{"compound": "tetragonal Ni2 Sb1 Sn1 Ti2", "space_group": "I-42d, tetragonal", "method": "DFT-r2SCAN", "Ti 3d contribution to N(E_F) in states per eV per Ti atom": 1.11, "Ni 3d contribution to N(E_F) in states per eV per Ni atom": 0.43, "Sn 5s contribution to N(E_F) in states per eV per Sn atom": 0.006, "Sn 5p contribution to N(E_F) in states per eV per Sn atom": 0.16, "Sb 5s contribution to N(E_F) in states per eV per Sb atom": 0.008, "Sb 5p contribution to N(E_F) in states per eV per Sb atom": 0.14}
{"compound": "cubic N3 O1 Y4", "space_group": "Pm-3m, cubic", "method": "DFT-r2SCAN", "Y 4d contribution to N(E_F) in states per eV per Y atom": 0.26, "O 2p contribution to N(E_F) in states per eV per O atom": 0.027, "N 2p contribution to N(E_F) in states per eV per N atom": 0.049}
{"compound": "monoclinic As3 Co4 Ge1", "space_group": "Pm, monoclinic", "method": "DFT-r2SCAN", "Co 3d contribution to N(E_F) in states per eV per Co atom": 0.53, "Ge 4s contribution to N(E_F) in states per eV per Ge atom": 0.027, "Ge 4p contribution to N(E_F) in states per eV per Ge atom": 0.10, "As 4s contribution to N(E_F) in states per eV per As atom": 0.036, "As 4p contribution to N(E_F) in states per eV per As atom": 0.13}
{"compound": "tetragonal Ca2 Cu6 Ge5", "space_group": "I4/mmm, tetragonal", "method": "DFT-r2SCAN", "Ca 3d contribution to N(E_F) in states per eV per Ca atom": 0.25, "Cu 3d contribution to N(E_F) in states per eV per Cu atom": 0.14, "Ge 4s contribution to N(E_F) in states per eV per Ge atom": 0.037, "Ge 4p contribution to N(E_F) in states per eV per Ge atom": 0.45}
{"compound": "hexagonal Au1 C2 Ga1 Hf4", "space_group": "P-6m2, hexagonal", "method": "DFT-r2SCAN", "Hf 5d contribution to N(E_F) in states per eV per Hf atom": 0.78, "Au 5d contribution to N(E_F) in states per eV per Au atom": 0.13, "Ga 4s contribution to N(E_F) in states per eV per Ga atom": 0.023, "Ga 4p contribution to N(E_F) in states per eV per Ga atom": 0.26, "C 2p contribution to N(E_F) in states per eV per C atom": 0.13}
{"compound": "Cr2PdPt9", "space_group": "P4/mmm", "method": "DFT-r2SCAN", "Cr 3d contribution to N(E_F) in states per eV per Cr atom": 1.46, "Pd 4d contribution to N(E_F) in states per eV per Pd atom": 0.94, "Pt 5d contribution to N(E_F) in states per eV per Pt atom": 1.21}
{"compound": "tetragonal Ga1 Hf1 Ir2", "space_group": "P4/mmm, tetragonal", "method": "DFT-r2SCAN", "Ir 5d contribution to N(E_F) in states per eV per Ir atom": 0.25, "Hf 5d contribution to N(E_F) in states per eV per Hf atom": 0.21, "Ga 4s contribution to N(E_F) in states per eV per Ga atom": 0.12, "Ga 4p contribution to N(E_F) in states per eV per Ga atom": 0.11}
{"compound": "monoclinic Al1 N1 Sc2", "space_group": "C2/c, monoclinic", "method": "DFT-r2SCAN", "Sc 3d contribution to N(E_F) in states per eV per Sc atom": 0.53, "Al 3p contribution to N(E_F) in states per eV per Al atom": 0.15, "N 2p contribution to N(E_F) in states per eV per N atom": 0.018}